Computed values

Compound  Space group  System  Method  Remark  Result
tetragonal Na4Li2PtAs4  P4/mnc, No. 128  -  r2SCAN+rVV10  -  shear modulus 33 GPa; Young's modulus 81 GPa
rhombohedral K3Sc4Zr8O8N8  R3m, No. 160  -  r²SCAN  -  computed band gap 0.0 eV
cubic Mo3PtN  Pm-3m, No. 221  (210)-oriented surface  r²SCAN  -  work function 4.1 eV
tetragonal Fe2Al3  I4/mmm, No. 139  -  r²SCAN  -  density 5.15 g/cm³; energy above competing phases 58 meV/atom; cohesive energy 4.22 eV/atom; states at Fermi level 0.54 per eV per atom
wurtzite-kesterite Ag2ZnSiS4  -  -  r2SCAN, without spin-orbit coupling, over all directions  -  mean electron effective mass 0.24 electron masses
tetragonal InBi  P4/nmm, No. 129  (102)-oriented surface  rev-vdW-DF2  -  work function 4.3 eV
monoclinic Ag12Cd6Sn4MoSiTe12Se12  C2, No. 5  -  r2SCAN+rVV10  the magnetic order is undecided  net magnetic moment 0.0 μB per atom
RhTaO4  Pnc2  -  HSE06  -  computed band gap 2.6 eV